Simulation summary

| Compound | Space group | Case | Theory | Remark | Mean electron mass [m_e] | experimental value |
|---|---|---|---|---|---|---|
| Hg2AlIn3Te8 | C2 | - | PBEsol | - | 0.08 | - |
| Sb2OTe2 | C2/m | sheet, 2 layers | PBE+D3(BJ) | - | 1.09 | - |
| K4ZnAsP | R3m | - | r²SCAN+D3(BJ) | - | 0.28 | - |
| BiSbSe3 | C2/m | two-dimensional (2D) nanosheet, 2-layer | revPBE+D3(BJ) | doubtful: differences from other cells or methods may come from unequal k-meshes, smearings or other settings | 0.21 | - |
| VCoSi | F-43m | - | LDA | - | 0.33 | - |
| SnSi3C4 | P-43m | - | r2SCAN | - | 0.50 | - |
| monoclinic indium(II) selenide | - | - | PBE+D3 | doubtful | 0.21 | InSe (phase not stated): electron mass 0.143 m_e |
| NaCl-type barium monotelluride | - | - | LDA | - | 0.33 | - |
| Zn2InGa3O8 | Cm | - | PBE | - | 0.18 | - |
| Ba6SiGeO10 | I-42m | - | PBE | - | 0.47 | - |
| 1T-HfS2 | P-3m1 | sheet, 1 layer | LDA | - | 0.39 | - |
| SnBiSbTe4 | R3m | - | MS2 | doubtful: the gap is so narrow that the bands may be inverted | 0.12 | - |